First-principles data

With PBEsol, we obtain for a neutral Mg vacancy defect (v_{Mg}) (site 3 of 3) in Mg2ZnO3 [Cmmm, #65] (simulation box of 48 atoms) (remark: doubtful) a total spin moment m_s of the cell of 0.107 Bohr magnetons and a maximum local spin moment of 0.010 Bohr magnetons. Calculations on ordered Ba0.5Sr0.5Hg2 [F-43m, #216] with r²SCAN yield a formation energy of -0.42 eV per atom.